Task: estimate the B3LYP-D4/C-PCM result for the aqueous-phase hydrolysis of the Si-O linkage by H₃O⁺ in the Si(OSiH₃)(OH)₂-OSiH₃ cluster representing SiO₂ (plus 3 explicit H2O, etchant conc. 1 M, proceeding associatively) (remark: this method missed its lab check; probably too high, as the hydronium must stay beside the bond).
Answer: G(top) − G(bottom) at 25 °C for the two points that set the ωB97M-V barrier 96.6 kJ/mol

Q: What does GGA-PBEsol give for Ta2CrB2 [P4/mbm] (r2SCAN structure)?
A: The vF (Fermi-surface average) is 3.60 ×10⁵ m/s.

Task: estimate the HSE06 on r2SCAN geometries result for an In atom (bonded to 5 O; to 6 O without the defect; 3.13 Å from the defect) at an O vacancy (charge +2; the missing O was bonded to 2 Ga and 1 Zn; nearest metals Zn at 2.1 Å, Ga at 2.3 Å, Ga at 2.8 Å, Zn at 3.1 Å and In at 3.1 Å) in a-In–Ga–Zn–O with cation ratio In:Ga:Zn = 2:1:2 (remark: such values missed their lab check, which had only other elements; a learned potential made the glass).
Answer: ¹¹⁵In C_Q -279 MHz

Task: estimate the r²SCAN result for F on O's site in amorphous In-Ga-Zn oxide (In:Ga:Zn = 10:1:1) (at an O site originally bonded to In at 2.07 Å, In at 2.10 Å, In at 2.16 Å) (remark: a learned potential made the glass; not checked against measurements; one site in one model; the ion has left its site, so it's more like an interstitial near a neutral vacancy; in a larger cell the conduction band may take its electrons).
Answer: (-1/+1) charge transition level below the CBM -1.30 eV

Q: What does ωB97X-D3(BJ) give for the reactant complex of the gas-phase oxidative addition Mo(CH2CHCH2)Cp(CO) + CH3CH2I → Mo(CH2CHCH2)(C2H5)CpI(CO) (2S+1 = 1)?
A: The d(C–I) for the bond broken by the reaction is 2.13 Å, the MBO of the C–I bond that breaks in the reaction is 0.99, the Mo-C internuclear distance for the bond formed in going from reactants to products is 3.94 Å, the bond order (Mayer) of the Mo–C bond formed on going from reactants to products is 0.00, the Mo-I internuclear distance for the bond formed in going from reactants to products is 2.72 Å and the bond order (Mayer) of the Mo–I bond formed on going from reactants to products is 0.66.

Q: What does r2SCAN+rVV10 give for the band of the rock of CH3 bonded to N (mixed with the rock of CH3 bonded to C; skeletal bend at N bonded to two C and Hf; the 3rd highest in wavenumber of 3 such; one mode per cell) at the reacting site after the step N-H* + Hf(NEtMe)4 → N-Hf(NEtMe)3* + HNEtMe on AlN(10-10), with one NH2 on each top Al and one H on each top N (0.9 nm² cell) (remark: not checked against measurements; noisy force constants; the product may have lower forms)?
A: The IIR per cell (E ⊥ surface) is 4.6 km/mol.

Q: What does GGA-PBEsol give for o-HfO₂ (Pca2₁, polar) ((001) film, biaxial strain ε = +2%, uniform switching, tetragonal pathway) (remark: not checked against measurements; the tetragonal structure is no minimum here, so the path may pass by others)?
A: The ferroelectric switching barrier is 81.0 meV per formula unit and the ferroelectric polarization Ps along c, half of the total reversal 2P_s is 47.1 μC cm⁻².

Task: estimate the HSE06 on r2SCAN geometries result for an In atom (bonded to 6 O; 3.16 Å from the defect) at interstitial H (charge -1; as H on metal; nearest metals In at 1.8 Å, In at 2.0 Å, In at 2.8 Å, In at 3.2 Å and In at 3.3 Å) in amorphous In2O3 (remark: such values missed their lab check, which had only other elements; a learned potential made the glass; usually not the lowest form at this charge).
Answer: ¹¹⁵In C_Q -293 MHz